- AlV3O6F2 (Pmma), temperature: 300: Boltzmann equation in the hybrid HSE06 share of the lattice thermal conductivity that is tunnelling between modes at 300 K by the Boltzmann equation in HSE06 3.21 %
- Mg3BeS4 (Pmn21): Boltzmann equation in the hybrid HSE06 share of the lattice thermal conductivity that is tunnelling between modes at 300 K by the Boltzmann equation in HSE06 1.17 %, ratio of the best direction's lattice thermal conductivity to the worst's at 300 K by the Boltzmann equation in HSE06 1.14, lattice thermal conductivity in HSE06 at 300 K in the worst direction 17.4 W/(m K), mean width of the phonons, as a share of their frequency, at 300 K by the Boltzmann equation in HSE06 0.66 %, mean lattice thermal conductivity at 300 K by the Boltzmann equation in HSE06 18.53 W/(m K)